- Zr3SSe3Te2 (space group P3m1): r²SCAN+D3(BJ) electronic DOS in a window of about ±0.4 eV centered on the Fermi energy 0.211 states/eV per atom
- Ge2Si (space group P31m): HSE06 calculated maximum bandgap in the neighbourhood of the Fermi energy 0.951 eV, calculated energy gap between occupied and unoccupied states 0.951 eV
- SrIr4Ga2Ge4 (space group I-42m), (001) surface, 13.4 Å film: r2SCAN average distance from each atom to its closest neighbor 2.480 angstrom, slab thickness between the outermost nuclei 12.61 angstrom, minimum atomic pair distance r_min 2.358 angstrom
- CdAl4As4Se (11-20) surface (space group R3m, #160), 6.1 Å film: HSE06 ionization potential (IP) 5.78 eV
- Cd4HgS4Se (space group Cm, #8), neutral V_S (site 2 of 4), 30-atom cell: M08-HX calculated maximum bandgap in the neighbourhood of the Fermi energy 3.402 eV, calculated energy gap between occupied and unoccupied states 3.402 eV
- Y2Ir3Si5 (space group C2/c, #15), Ga_Si (site 3 of 3), 1 in 20: PBEsol electronic DOS in a window of about ±0.4 eV centered on the Fermi energy 0.369 states/eV per atom
- Ti2NbPd9 (space group P4/mmm): r²SCAN+SOC electronic DOS in a window of about ±0.4 eV centered on the Fermi energy 1.127 states/eV per atom
- ScTaRuIr (space group F-43m, #216), Zr_Ta, 1 in 8: PET-OMAD-S (machine-learned potential) substitution energy -0.97 eV
- Au3In4Sn2 (space group I-4m2, #119): r²SCAN+SOC (remark: doubtful) electronic DOS in a window of about ±0.2 eV centered on the Fermi energy 0.288 states/eV per atom
- FeNiZn2 (space group P4/mmm), (110) surface, 7.4 Å film: r2SCAN E_surf 1.81 J/m2
- BaScAuTe3 (110) surface (space group Cmcm, #63), 8.3 Å film: HSEsol calculated lowest direct band-gap energy E_dir 1.878 eV
- Rb2PdF3Br (110) surface (space group Amm2, #38), 3.6 Å film: HSE06 (remark: doubtful: the cells may differ in a second way, such as a distortion that only some of them made, so their differences needn't come from the stated change) EA 2.19 eV